Computed values

Lu1.5Sc0.5O3 (Ia-3), substitutionally disordered alloy | r²SCAN | mixing enthalpy 11.2 meV atom⁻¹ | symmetric Margules parameter W 0.149 eV per shared site | volumetric mass density 8.26 g/cc | deviation from Vegard's law, (V − V_Vegard)/V_Vegard 0.1 %
Sr3V1.75Ti0.25O7 (I4/mmm), random alloy | r2SCAN+U | mixing enthalpy -8.7 meV atom⁻¹ | symmetric Margules parameter W -0.477 eV per shared site | net spin magnetization 0.00 μ_B/atom | volumetric mass density 5.22 g/cc | deviation from Vegard's law, (V − V_Vegard)/V_Vegard -0.2 %
Bi2Te2.667Se0.333 (R-3m), substitutionally disordered alloy | r2SCAN+rVV10 | mixing enthalpy 4.7 meV atom⁻¹ | symmetric Margules parameter W 0.079 eV per shared site | volumetric mass density 7.58 g/cc | deviation from Vegard's law, (V − V_Vegard)/V_Vegard 0.1 %
Cu2Zn0.75Co0.25GeS4 (I-42m), substitutionally disordered alloy | r²SCAN | mixing enthalpy 0.1 meV atom⁻¹ | symmetric Margules parameter W 0.003 eV per shared site | net spin magnetization 0.00 μ_B/atom | volumetric mass density 4.42 g/cc | deviation from Vegard's law, (V − V_Vegard)/V_Vegard -0.1 %
SrSn0.875Zr0.125O3 (I4/mcm), substitutionally disordered alloy | r²SCAN (remark: The cell didn't keep the structure that is given, since the atoms of one kind of site moved 0.38 Å together and its atoms lie 0.29 Å (rms) from their sites, so its values are those of a distorted form) | mixing enthalpy -9.3 meV atom⁻¹ | symmetric Margules parameter W -0.425 eV per shared site | volumetric mass density 6.24 g/cc | deviation from Vegard's law, (V − V_Vegard)/V_Vegard 0.1 %
IrAl0.733Y0.267 (Pm-3m), random alloy | r²SCAN | mixing enthalpy 134.9 meV atom⁻¹ | symmetric Margules parameter W 1.379 eV per shared site | net spin magnetization 0.00 μ_B/atom | volumetric mass density 12.89 g/cc | deviation from Vegard's law, (V − V_Vegard)/V_Vegard 1.3 %
Zn0.875Mg0.125SiN2 (Pna21), substitutionally disordered alloy | r²SCAN | mixing enthalpy -0.4 meV atom⁻¹ | symmetric Margules parameter W -0.016 eV per shared site | volumetric mass density 4.68 g/cc | deviation from Vegard's law, (V − V_Vegard)/V_Vegard 0.0 %
Ga0.767Mn0.233Ni (Pm-3m), substitutionally disordered alloy | r²SCAN | mixing enthalpy -12.9 meV atom⁻¹ | symmetric Margules parameter W -0.144 eV per shared site | net spin magnetization 0.55 μ_B/atom | volumetric mass density 8.64 g/cc | deviation from Vegard's law, (V − V_Vegard)/V_Vegard -0.3 %
Zn0.5Mg0.5V2O6 (C2/m), substitutionally disordered alloy | r²SCAN | mixing enthalpy 0.3 meV atom⁻¹ | symmetric Margules parameter W 0.011 eV per shared site | volumetric mass density 4.01 g/cc | deviation from Vegard's law, (V − V_Vegard)/V_Vegard -0.1 %
In0.244Al0.756As (F-43m), random alloy | r2SCAN+rVV10 | mixing enthalpy 7.8 meV atom⁻¹ | symmetric Margules parameter W 0.084 eV per shared site | volumetric mass density 4.29 g/cc | deviation from Vegard's law, (V − V_Vegard)/V_Vegard -0.3 %
In0.9Sc0.1NbO4 (P2/c), substitutionally disordered alloy | r²SCAN | mixing enthalpy 0.9 meV atom⁻¹ | symmetric Margules parameter W 0.061 eV per shared site | volumetric mass density 6.08 g/cc | deviation from Vegard's law, (V − V_Vegard)/V_Vegard 0.0 %
ZnSnSb1.25P0.75 (I-42d), random alloy | r2SCAN+rVV10 | mixing enthalpy 41.1 meV atom⁻¹ | symmetric Margules parameter W 0.350 eV per shared site | volumetric mass density 5.42 g/cc | deviation from Vegard's law, (V − V_Vegard)/V_Vegard -0.1 %
LaPd0.25V0.75O3 (P21/c), substitutionally disordered alloy | r2SCAN+U | mixing enthalpy 0.3 meV atom⁻¹ | symmetric Margules parameter W 0.007 eV per shared site | volumetric mass density 6.68 g/cc | deviation from Vegard's law, (V − V_Vegard)/V_Vegard 1.2 %
Mn0.5Nb0.5B2 (P6/mmm), substitutionally disordered alloy | r²SCAN | mixing enthalpy 29.4 meV atom⁻¹ | symmetric Margules parameter W 0.353 eV per shared site | volumetric mass density 6.00 g/cc | deviation from Vegard's law, (V − V_Vegard)/V_Vegard 3.3 %
Y0.75Ga1.25O3 (C2/m), substitutionally disordered alloy | r²SCAN (remark: The cell didn't keep the structure that is given, since its atoms moved up to 1.2 Å from their sites, so its values are those of a distorted form) | mixing enthalpy 82.2 meV atom⁻¹ | symmetric Margules parameter W 0.877 eV per shared site | volumetric mass density 5.47 g/cc | deviation from Vegard's law, (V − V_Vegard)/V_Vegard 5.4 %
ZnSn0.625Si0.375P2 (I-42d), random alloy | r²SCAN | mixing enthalpy 16.5 meV atom⁻¹ | symmetric Margules parameter W 0.282 eV per shared site | volumetric mass density 4.16 g/cc | deviation from Vegard's law, (V − V_Vegard)/V_Vegard 0.0 %
Sr0.5Y0.5B6 (Pm-3m), substitutionally disordered alloy | r²SCAN | mixing enthalpy -7.3 meV atom⁻¹ | symmetric Margules parameter W -0.205 eV per shared site | volumetric mass density 3.60 g/cc | deviation from Vegard's law, (V − V_Vegard)/V_Vegard -0.4 %
Gd0.5In1.5O3 (Ia-3), substitutionally disordered alloy | r²SCAN | mixing enthalpy 31.6 meV atom⁻¹ | symmetric Margules parameter W 0.421 eV per shared site | net spin magnetization 0.00 μ_B/atom | volumetric mass density 7.21 g/cc | deviation from Vegard's law, (V − V_Vegard)/V_Vegard 0.2 %
Ti0.25Mn0.75B (Pnma), substitutionally disordered alloy | r²SCAN | mixing enthalpy 43.2 meV atom⁻¹ | symmetric Margules parameter W 0.461 eV per shared site | net spin magnetization 0.70 μ_B/atom | volumetric mass density 6.01 g/cc | deviation from Vegard's law, (V − V_Vegard)/V_Vegard -0.3 %
Mg1.857Ni0.143Si (Fm-3m), random alloy | r²SCAN | mixing enthalpy 74.6 meV atom⁻¹ | symmetric Margules parameter W 1.688 eV per shared site | net spin magnetization 0.00 μ_B/atom | volumetric mass density 2.20 g/cc | deviation from Vegard's law, (V − V_Vegard)/V_Vegard 0.4 %
Al0.892In0.108P (F-43m), substitutionally disordered alloy | r2SCAN+rVV10 | mixing enthalpy 4.1 meV atom⁻¹ | symmetric Margules parameter W 0.085 eV per shared site | volumetric mass density 2.68 g/cc | deviation from Vegard's law, (V − V_Vegard)/V_Vegard -0.2 %
In2V0.125Ti0.875O5 (Pnma), substitutionally disordered alloy | r2SCAN+U | mixing enthalpy 0.1 meV atom⁻¹ | symmetric Margules parameter W 0.006 eV per shared site | net spin magnetization 0.02 μ_B/atom | volumetric mass density 6.25 g/cc | deviation from Vegard's law, (V − V_Vegard)/V_Vegard 0.0 %
Mn0.5Fe0.5Si (P213), substitutionally disordered alloy | r²SCAN | mixing enthalpy 1.1 meV atom⁻¹ | symmetric Margules parameter W 0.008 eV per shared site | net spin magnetization 0.77 μ_B/atom | volumetric mass density 6.10 g/cc | deviation from Vegard's law, (V − V_Vegard)/V_Vegard -0.3 %
La0.25Gd1.75CuO4 (I4/mmm), substitutionally disordered alloy | r²SCAN | mixing enthalpy 1.5 meV atom⁻¹ | symmetric Margules parameter W 0.049 eV per shared site | net spin magnetization 0.00 μ_B/atom | volumetric mass density 7.95 g/cc | deviation from Vegard's law, (V − V_Vegard)/V_Vegard 0.8 %